Calculated properties

Crystal, Space group, Case, Theory, Remark, Result
SrCu₂In₂, "I4/mmm, No. 139", using the SrIr₂In₂ cell parameters, r2SCAN, -, resistivity from phonons at 300 K (in the basal plane) 10.65 μΩ cm; resistivity from phonons at 300 K (along c) 17.15 μΩ cm; electron-phonon coupling constant λ 0.382; electrons' mean free path at 300 K 10.32 nm
PbNb2O6, C2/m, +3% biaxial strain in the (001) plane, MACE-MPA-0 (machine-learned potential), without LO-TO splitting, highest zone-center phonon frequency 798 cm-1
SnGe₅, "P3m1, No. 156", -, GFN1-xTB (tight binding), -, volume 26 Å³/atom
BiSb₃Ge₂O₁₀, "P1, No. 1", -, r2SCAN+D3(BJ), doubtful: it includes the strain energy of another functional's geometry, formation energy -1.5 eV/atom
NbV₂RuN₄, "P3m1, No. 156", -, PET-MAD-S 1.6 (machine-learned potential), -, elastic constant C44 217.0 GPa; Poisson's ratio (Hill average) 0.253; longitudinal speed of sound in a polycrystal 8.364 km/s; transverse speed of sound in a polycrystal 4.812 km/s; elastic Debye temperature 752.6 K
Cs2HfI6, Fm-3m, -, HISS, without LO-TO splitting, highest zone-center phonon frequency 156 cm-1
CaMo2O5, P21/m, "+3% biaxial strain in the (100) plane, other dimensions held", HSE06, -, "energy relative to the unstrained cell 21.93 meV/atom; mean in-plane stress, positive in tension 8.316 GPa"
HfTiN, Cmmm, -, PBEsol, -, volume 14 Å³/atom
MgCN₂ (magnesium cyanamide), "R3̄m, No. 166", under biaxial strain of +1.5% in the (0001) plane, SevenNet-0 (machine-learned potential), -, volume 11 Å³/atom
GaAl₅N₃P₃, "P3m1, No. 156", -, rMGGAC, doubtful: the gap is so narrow that the bands may be inverted, mean electron effective mass 0.23 m_e
TaNiGe, P63mc, -, r2SCAN, -, phonon-limited resistivity at 300 K 36 μΩ cm
Sc₂PN, "P4/mmm, No. 123", at p = 3 GPa, PBEsol, -, density of states within about 0.2 eV of the Fermi level 0.080 states/eV per atom
TlHSe, "P1̄, No. 2", -, rVV10, -, volume 26 Å³/atom
AgIn₃As₂S₂, "P4̄m2, No. 115", at p = 1.5 GPa, r2SCAN, -, theoretical smallest direct gap 0.252 eV
TiVC2, P63/mmc, -, rSCAN, -, density of states within about 0.2 eV of the Fermi level 0.648 states/eV per atom
Cs₂Na₂PoTe, "Imma, No. 74", -, PBEsol, -, mean electronic relative permittivity 4.734; long-wavelength refractive index (mean over directions) 2.176